Computed values

C1 Ge7 [P4̄3m, cubic], +3% isotropic strain within the (001) plane | GFN1-xTB (tight binding) | cell volume per atom 21.9 A^3/atom
La2Ti2O5Te [P4/mmm] | MACE-MPA-0 (machine-learned potential) | formation energy from the elements -2.67 eV/atom
Cs4 Pd1 Pt1 [R3̄m, rhombohedral] | PET-OMat-S (machine-learned potential) | bulk modulus B 8 GPa
Si [Ia3̄, cubic], P = 4.5 GPa | PET-MAD-S 1.6 (machine-learned potential) (remark: without LO-TO splitting) | top zone-centre optical mode 490 1/cm; vs experimental value: Si (Fd-3m) at ambient pressure: highest zone-centre phonon 520 cm⁻¹ (Raman scattering)